Calculated properties

When an As_i (q = 0) center in AgNi2AsO6 (space group R3) (pure-element reservoirs, 40-atom supercell) is calculated with DFT-HSE06 (remark: doubtful: two programs disagree under PBEsol), the E_form is -5.22 eV.